Calculated properties

r2SCAN-L run on ZrTaAg₈ (Cmmm) finished: theoretical VBM–CBM gap = 0.00 eV
LDA run on Ba₃SrMg₄ (P4/mmm) finished: near-Fermi-level density of states (DOS, window half-width ≈ 0.2 eV) = 0.755 states/eV per atom
HSE06 run on Be₆CdHgSe₈ (F-43m) finished: formation energy = -0.75 eV/atom
PBEsol run on Fe₃Al₂B₂ (Cmmm) finished: net spin moment = 0.28 μB per atom